Calculated properties

When the reaction Al* + 3 F* + 3 H2(g) → Al vacancy + AlH3(g) + 3 HF(g) at a top Al atom (originally bonded to 5 F) on α-AlF3(11-20) (periodic surface cell, 1.39 nm² in area) is calculated with HSE06-D3(BJ)//r2SCAN+rVV10 (remark: r2SCAN+rVV10 missed its lab check on which materials etch), the overall reaction energy, normalised to the number of atoms removed is 8.72 eV. We ran HSE06-D3(BJ)//r2SCAN+rVV10 on the etch reaction 1/2 Al2O3(s) + 3 H(Me2amd)(g) → Al(Me2amd)3(g) + 1.5 H2O(g) (Me2amd = N,N'-dimethylacetamidinate) of bulk Al2O3 (R-3c) (remark: only r2SCAN+rVV10 has a lab check's verdict) and found that its overall reaction energy, normalised to the number of atoms removed is 1.85 eV. When the etch reaction ZrF4(s) + 2 HI(g) → ZrF2I2(g) + 2 HF(g) of bulk ZrF4 (C2/c) is calculated with HSE06-D3(BJ)//r2SCAN+rVV10 (remark: only r2SCAN+rVV10 has a lab check's verdict), the overall reaction energy, normalised to the number of atoms removed is 2.73 eV. When the reaction Hf* + 4 F* + CH4(g) → Hf vacancy + HfF3(CH3)(g) + HF(g) at a top Hf atom (originally bonded to already come out onto the surface, 6.3 Å from its site, and has 6 F) on m-HfO2(-111) fluorinated to 18.3 F per nm² (1.31 nm² supercell with the surface rebuilt) is calculated with ωB97M-V//r2SCAN+rVV10 (remark: r2SCAN+rVV10 missed its lab check on which materials etch; the surface has many rebuilt forms, and lower ones may exist; the surface is metastable, as it has a lower form), the overall reaction energy, normalised to the number of atoms removed is 5.15 eV. When the reaction Ca* + 2 F* + HCl(g) → Ca vacancy + CaFCl(g) + HF(g) at a top Ca atom (originally bonded to 7 F) on CaF2 (111) (periodic surface cell, 1.52 nm² in area) is calculated with RPBE//r2SCAN+rVV10 (remark: r2SCAN+rVV10 missed its lab check on which materials etch), the overall reaction energy, normalised to the number of atoms removed is 4.55 eV. We ran RPBE//r2SCAN+rVV10 on the reaction Co* + 2 CO(g) → Co(CO)2(g) at the added Co atom (originally bonded to 3 Co) on Co(0001) with a single adatom (periodic surface cell, 1.31 nm² in area) (remark: not checked against measurements) and found that its overall reaction energy, normalised to the number of atoms removed is -0.22 eV. When the etch reaction InF3(s) + 3 HBr(g) → InBr3(g) + 3 HF(g) of bulk InF3 (R-3c) is calculated with rev-vdW-DF2//r2SCAN+rVV10 (remark: only r2SCAN+rVV10 has a lab check's verdict), the overall reaction energy, normalised to the number of atoms removed is 0.54 eV. When the etch reaction ScF3(s) + C2H6(g) → ScF2(C2H5)(g) + HF(g) of ScF3 bulk (Pm-3m) is calculated with HSE06-D3(BJ)//r2SCAN+rVV10 (remark: only r2SCAN+rVV10 has a lab check's verdict), the overall reaction energy, normalised to the number of atoms removed is 6.19 eV.